Calculated properties

crystal & system & functional & remark & ΔE$_{seg}$, most stable site, referenced to the like site in bulk RuAl (negative for binding) [eV] \\
\hline
RuAl (CsCl prototype) with Al replaced by Co at the Σ5 [001](310) STGB & 1.18 at/nm² of solute & r2SCAN & not checked against measurements & -0.24 \\